Computed values

compound  space group  method  remark  enthalpy of mixing ΔH_mix from the P3m1 end members WMoSe3Te and WMoSe3S [meV/atom]
W2Mo2Se6TeS  P3m1  PBE+D3(BJ)  doubtful: the cell and its end members may not have kept one structure  5.756